formula & space group & case & theory & remark & result \\
\hline
TlGaO₂ & Ima2 & Gaᵢ⁰, 32-atom cell, chemical potentials of the pure elements & r2SCAN & - & defect formation energy 2.89 eV \\
(1 1 0)-oriented MgZrPd₂ surface & Fm3̄m & d_slab = 4.6 Å & PBEsol & - & calculated band gap 0.00 eV \\
In₄P₂AsSb & Cm & Ge_As (site 2 of 2), substituted fraction x = 1/6 & r2SCAN & - & substitution energy 1.16 eV \\
(1 1 0)-oriented Ba₂Cd surface & I4/mmm & d_slab = 11.9 Å & HISS & - & calculated band gap 0.00 eV \\
(1 1 0)-oriented Ca₂Mg₃Y surface & P4/mmm & d_slab = 5.4 Å & r2SCAN+D3(BJ) & - & work function 3.22 eV \\
(0 1 0)-oriented Mg₆SSe₅ surface & C2/m & d_slab = 5.7 Å & optB86b-vdW & - & electron affinity 4.52 eV \\
GdTaO4 & P2/c & Sn substituting for Ta, 1 in 4 & r2SCAN & - & net spin moment of the cell 27 μB; largest spin moment on one atom 6.927 μB \\
SrPtAl₂Si & I4mm & Srᵢ⁰, 25 atoms/cell & SG4 & - & density of states within about 0.4 eV of the Fermi level 0.338 states/eV per atom \\
Na₂MnZrSe₄ & P2/m & Zrᵢ⁰, 32-atom cell, chemical potentials of the pure elements & PBEsol & not the ground state & defect formation energy -1.00 eV \\
EuZnSbF & P4/nmm & - & r2SCAN & - & calculated band gap 0.00 eV \\
Cs₂Cu₂Cd₂SeS₃ & Cm & - & LDA & - & volume 25.6 Å³ per atom \\
Rh5PtNi2 & Cm & - & r2SCAN & - & energy of formation 0.00 eV per atom \\
VTc & Pm-3m & (110) surface, 8.5 Å film & HSE12s & doubtful: it includes the strain energy of another functional's geometry & surface energy 3.55 J/m² \\
MgTiN2 & R-3m & (10-10) surface, 6.1 Å film & LDA & doubtful: it includes the strain energy of another functional's geometry & surface energy 3.84 J/m² \\
La₃Ru₂Sn₇ & P2/m & In_Sn (site 3 of 4), substituted fraction x = 1/14 & r2SCAN+SOC & - & density of states within about 0.4 eV of the Fermi level 0.597 states/eV per atom \\
M-type YTaO₄ & - & Ga_Ta, substituted fraction x = 1/4 & MS1 & - & net spin moment of the cell 2 μB; largest spin moment on one atom 0.628 μB \\
Mg₄Pb₄S₇Se & C2/m & V_Mg⁰ (next to 5 S and 1 Se), 32-atom cell, chemical potentials of the pure elements & LDA & doubtful: it includes the strain energy of another functional's geometry & defect formation energy 4.28 eV \\
Co2Hf3Si4 & C2/m & (110) surface, 10.7 Å film & HSE06 & - & calculated band gap 0.00 eV \\
HfTi₂Te₆ & P3̄1m & atomically thin sheet, 4 monolayers & LDA & - & density of states within about 0.2 eV of the Fermi level 0.498 states/eV per atom \\
GaAlNAs & Cm & Sn substituting for Ga (next to 3 N), 1 in 9 & HSE06 & - & substitution energy 1.60 eV \\
SrLaCoH₆ & F4̄3m & - & WC & - & density of states within about 0.4 eV of the Fermi level 0.375 states/eV per atom; largest spin moment on one atom 0.001 μB \\
cubic InAs & F4̄3m & Zr_In, substituted fraction x = 1/27 & HSE06 & doubtful & substitution energy 0.31 eV \\
hexagonal TiB₂ & - & Ru_Ti, substituted fraction x = 1/8 & OFR2 & doubtful: it includes the strain energy of another functional's geometry & substitution energy 3.61 eV \\
(112̄0)-oriented ScAgSn surface & P6̄m2 & d_slab = 9.3 Å & SCAN & - & density of states within about 0.2 eV of the Fermi level 0.736 states/eV per atom \\